Simulation summary

According to PET-OMAD-S (machine-learned potential), Ge4SSe3 [Pmmm, orthorhombic] has a formation energy of -0.24 eV per atom.